Fe(H3SiO4)(H2O)5⁺ (aq), octahedral, quintet, ligand bound by 1 O, protonated at O ×3; ligand, in any protonation state: silicate | B3LYP-D4/C-PCM with no outer waters | oxygen–hydrogen bond length for the most positive hydrogen: 0.971 Å | vibrational zero-point energy: 444.5 kJ/mol | ligancy of Fe: 6
[NbOCl(OH)3(H2O)]− in water, distorted octahedral, singlet | B3LYP-D4/C-PCM with no outer waters | oxygen–hydrogen bond length for the most positive hydrogen: 0.971 Å | vibrational zero-point energy: 175.1 kJ/mol | ligancy of Nb: 6
[NiCl(OH)(H2O)4](aq), octahedral, triplet | B3LYP-D4/C-PCM with no outer waters | oxygen–hydrogen bond length for the most positive hydrogen: 0.971 Å | vibrational zero-point energy: 290.0 kJ/mol | ligancy of Ni: 6
aqueous-phase [In(H2PO2)(H2O)5]2+, octahedral, singlet, ligand bound by 1 O; ligand, in any protonation state: hypophosphite | B3LYP-D4/C-PCM with no outer waters | oxygen–hydrogen bond length for the most positive hydrogen: 0.974 Å | vibrational zero-point energy: 399.8 kJ/mol | ligancy of In: 6
aqueous [Zn(NO3)2(H2O)4], octahedral, singlet, ligand bound by 2 O; ligand, in any protonation state: nitrate | B3LYP-D4/C-PCM with no outer waters | oxygen–hydrogen bond length for the most positive hydrogen: 0.971 Å | vibrational zero-point energy: 342.0 kJ/mol | ligancy of Zn: 6
aqueous [MoO(H2O)5]²⁺, distorted octahedral, singlet | B3LYP-D4/C-PCM with no outer waters | oxygen–hydrogen bond length for the most positive hydrogen: 0.973 Å | vibrational zero-point energy: 335.9 kJ/mol | ligancy of Mo: 6
aqueous [Al(NO3)(OH)(H2O)4]⁺, octahedral, singlet, ligand bound by 1 O; ligand, in any protonation state: nitrate | B3LYP-D4/C-PCM with no outer waters | oxygen–hydrogen bond length for the most positive hydrogen: 0.973 Å | vibrational zero-point energy: 345.1 kJ/mol | ligancy of Al: 6
[VOF(OH)2](aq), tetrahedral, singlet | B3LYP-D4/C-PCM with no outer waters | oxygen–hydrogen bond length for the most positive hydrogen: 0.975 Å | vibrational zero-point energy: 84.1 kJ/mol | ligancy of V: 4
aqueous [Co(C3H3N2)(H2O)5]²⁺, octahedral, quintet, ligand bound by 1 ring N; ligand, in any protonation state: imidazole | B3LYP-D4/C-PCM with no outer waters (remark: a ligand is largely a radical, so the oxidation state is only formal) | oxygen–hydrogen bond length for the most positive hydrogen: 0.971 Å | vibrational zero-point energy: 476.9 kJ/mol | ligancy of Co: 6
[Fe(CH4N2O)(H2O)5]3+ cation in aqueous media, octahedral, sextet, ligand bound by 1 carbonyl O; ligand, in any protonation state: urea | B3LYP-D4/C-PCM with no outer waters | oxygen–hydrogen bond length for the most positive hydrogen: 0.973 Å | vibrational zero-point energy: 497.0 kJ/mol | ligancy of Fe: 6
In(OH)2(H2O)4⁺ (aq), octahedral, singlet | B3LYP-D4/C-PCM with no outer waters | oxygen–hydrogen bond length for the most positive hydrogen: 0.972 Å | vibrational zero-point energy: 319.5 kJ/mol | ligancy of In: 6
aqueous [MoCl2(OH)3(H2O)]⁻, distorted octahedral, triplet | B3LYP-D4/C-PCM with no outer waters | oxygen–hydrogen bond length for the most positive hydrogen: 0.971 Å | vibrational zero-point energy: 174.1 kJ/mol | ligancy of Mo: 6
[Fe(CN)3(H2O)3](aq), octahedral, doublet, ligand bound by 3 C; ligand, in any protonation state: cyanide | B3LYP-D4/C-PCM with no outer waters | oxygen–hydrogen bond length for the most positive hydrogen: 0.972 Å | vibrational zero-point energy: 266.8 kJ/mol | ligancy of Fe: 6
[TiO(C4H2O4)(H2O)3](aq), distorted octahedral, singlet, ligand bound by 2 carboxyl O; ligand, in any protonation state: maleate | B3LYP-D4/C-PCM with no outer waters | oxygen–hydrogen bond length for the most positive hydrogen: 0.972 Å | vibrational zero-point energy: 358.0 kJ/mol | ligancy of Ti: 6
aqueous [NbOF2(OH)(H2O)2], distorted octahedral, singlet | B3LYP-D4/C-PCM with no outer waters | oxygen–hydrogen bond length for the most positive hydrogen: 0.972 Å | vibrational zero-point energy: 179.4 kJ/mol | ligancy of Nb: 6
aqueous [Sn(C2O4)(OH)2(H2O)2], octahedral, singlet, ligand bound by 2 carboxyl O; ligand, in any protonation state: oxalate | B3LYP-D4/C-PCM with no outer waters | oxygen–hydrogen bond length for the most positive hydrogen: 0.975 Å | vibrational zero-point energy: 268.3 kJ/mol | ligancy of Sn: 6
[Cu(OH)(H2O)](aq), linear, singlet | B3LYP-D4/C-PCM with no outer waters | oxygen–hydrogen bond length for the most positive hydrogen: 0.973 Å | vibrational zero-point energy: 96.3 kJ/mol | ligancy of Cu: 2
[CrCl2(H2O)3](aq), square pyramidal, quintet | B3LYP-D4/C-PCM with no outer waters | oxygen–hydrogen bond length for the most positive hydrogen: 0.972 Å | vibrational zero-point energy: 196.7 kJ/mol | ligancy of Cr: 5
Ni(C6H5O)(H2O)5⁺ (aq), octahedral, triplet, ligand bound by 1 phenolic O; ligand, in any protonation state: phenolate | B3LYP-D4/C-PCM with no outer waters | oxygen–hydrogen bond length for the most positive hydrogen: 0.971 Å | vibrational zero-point energy: 570.7 kJ/mol | ligancy of Ni: 6
Ni(HS)(H2O)5⁺ (aq), octahedral, triplet; ligand, in any protonation state: sulfide | B3LYP-D4/C-PCM with no outer waters | oxygen–hydrogen bond length for the most positive hydrogen: 0.972 Å | vibrational zero-point energy: 346.3 kJ/mol | ligancy of Ni: 6
aqueous [Au(OH)3(H2O)], square planar, singlet | B3LYP-D4/C-PCM with no outer waters | oxygen–hydrogen bond length for the most positive hydrogen: 0.976 Å | vibrational zero-point energy: 169.8 kJ/mol | ligancy of Au: 4
[Cu(C6H6NO6)(H2O)]²⁻ dissolved in water, roughly tetrahedral, singlet, ligand bound by 1 amine N and 2 carboxyl O; ligand, in any protonation state: nitrilotriacetate | B3LYP-D4/C-PCM with no outer waters | oxygen–hydrogen bond length for the most positive hydrogen: 0.969 Å | vibrational zero-point energy: 405.1 kJ/mol | ligancy of Cu: 4
[Si(C2H2O3)(OH)2(H2O)](aq), trigonal bipyramidal, singlet, ligand bound by 1 alcohol O and 1 carboxyl O; ligand, in any protonation state: glycolate | B3LYP-D4/C-PCM with no outer waters | oxygen–hydrogen bond length for the most positive hydrogen: 0.974 Å | vibrational zero-point energy: 266.4 kJ/mol | ligancy of Si: 5
aqueous [Al(C6H6O7)(H2O)3]⁺, octahedral, singlet, ligand bound by 1 alcohol OH and 2 carboxyl O, protonated at carboxyl O and coordinated alcohol O; ligand, in any protonation state: citrate | B3LYP-D4/C-PCM with no outer waters | oxygen–hydrogen bond length for the most positive hydrogen: 0.972 Å | vibrational zero-point energy: 547.2 kJ/mol | ligancy of Al: 6